Simulation summary

crystal  symmetry  method  average electron effective mass [mₑ]
Sr3CaCl4Br4  Cm  DFT (PBEsol)  0.36
ScSbS2F2  Pmn21  HSE06+D3(BJ)  1.08
Rb2SiGeH6  Pm  N12  0.69
CaP4  P21/c  r2SCAN+D4  0.85